{"formula": "Al3PAs2", "sg": "P3m1", "case": "-2.4% biaxial strain in the (0001) plane", "xc": "revPBE", "computed electronic band gap [eV]": 1.29}
{"formula": "Cu2CoSnS4 (copper cobalt tin sulfide)", "sg": "Fmm2", "case": "+2% biaxial strain in the (001) plane, other dimensions held", "xc": "GGA-PBEsol", "highest spin moment of any atom [μB]": 1.922, "strain energy E_s [meV atom⁻¹]": 7.708, "average in-plane stress (tensile positive) [GPa]": 3.354}
{"formula": "Li2W2O7 (lithium ditungstate)", "sg": "P-1", "case": "+2% biaxial strain in the (001) plane", "xc": "GLLB-SC", "remark": "doubtful", "m_e* [m₀]": 4.10}
{"formula": "TiVO4", "sg": "Pmn2_1", "case": "+1% biaxial strain in the (001) plane", "xc": "GGA-PBE", "net magnetization [μB per atom]": 0.17}